Task: estimate the HSE06 result for cubic Pd6Ca2B (Fm-3m).
Answer: N(E) within ~0.2 eV of E_F 0.155 states/eV per atom